DFT results

monoclinic HfO2 (P21/c, No. 14), N interstitial, M_tot = 1 μ_B at q = 0, M_tot = 0 μ_B at q = -1 by DD-r2SCAN (remark: the host also self-traps holes; such values missed their lab check) -> vertical emission energy for recombination of a valence band hole with the defect in charge state -1 1.45 eV, Franck-Condon photoionization energy for hole release from charge 0 4.93 eV